Computed values

| Formula | Space group | System | Theory | Remark | Result |
|---|---|---|---|---|---|
| Bi3SbSeTe5 | Cm | neutral Bi vacancy (site 1 of 3), 30-atom cell | rSCAN | doubtful: the moment doesn't fit the electron count, so bands are partly filled on this k-mesh | net spin moment of the cell 0.778 μB; largest spin moment on one atom 0.159 μB |
| LiUN₂ | I4₁/amd, no. 141 | - | mBEEF | - | magnetic moment 0.25 μB per atom |
| Sc₃SiSe₂ | C2/c, no. 15 | - | DFT (r2SCAN) | - | shortest distance between two atoms 2.658 Å |
| InB₂P₂As | P3m1, no. 156 | Se dopant on an As site (Se_As), sublattice concentration 1/4 | hybrid DFT (HSE06) | - | substitution energy 1.47 eV |
| Mg3ZnSe4 | I-42m | - | DFT (r2SCAN) | - | calculated band gap 2.93 eV |
| SnHfSe3 | P21/m | sheet, 2 layers | DFT (LDA) | - | electron affinity 5.08 eV |
| In₄GeS₃(100) | Pmmn, no. 59 | t_film = 8.3 Å | r²SCAN+rVV10 | - | work function 4.04 eV |
| AgCuIn4 | Cccm | - | r²SCAN+rVV10 | - | density of states within about 0.4 eV of the Fermi level 0.332 states/eV per atom |
| ScTi₃Co₄Ni₄ | Cm, no. 8 | - | SevenNet-l3i5 (machine-learned potential) | - | transverse speed of sound in a polycrystal 2.887 km/s; elastic Debye temperature 414.5 K |
| Al3PAs2 | C2 | - | optPBE-vdW | - | calculated smallest direct gap 1.579 eV |
| Na₂Li₂ZrSO₃ | Cm, no. 8 | - | MACE-MPA-0+D3(BJ) (machine-learned potential) | - | shear modulus (Hill average) 38.38 GPa; Young's modulus (Hill average) 93.80 GPa; highest zone-centre vibration of the computed cell 610.5 cm⁻¹; Poisson's ratio (Hill average) 0.222; longitudinal speed of sound in a polycrystal 5.747 km/s; transverse speed of sound in a polycrystal 3.435 km/s |
| BiAl2BO6 | C2 | - | DFT (PBEsol) | - | electron effective mass 0.84 electron masses |
| Pb6STe5 | C2/m | - | hybrid DFT (HSE06) | - | lattice constant a 23.58 Å; lattice constant b 4.542 Å; lattice constant c 7.867 Å; density 7.999 g/cm³; mean distance to the nearest neighbour 3.160 Å; β of the conventional cell 109.5 ° |
| Sc₂Pd₂Ag | P4/mbm, no. 127 | neutral Sc-on-Ag antisite (Sc_Ag), 30-atom simulation cell, with respect to the elemental phases | DFT (r2SCAN) | - | formation energy -0.43 eV |
| Hf₃TaSe₈ | - | neutral Se monovacancy (V_Se) (site 1 of 4) in a sheet, simulation box of 36 atoms | hybrid DFT (HSE06) | doubtful | work function 4.77 eV |
| ordered In₀.₈Al₀.₂P(100) | I4̄m2, no. 119 | t_film = 6.1 Å | hybrid DFT (HSE06) | - | surface energy 0.78 J/m² |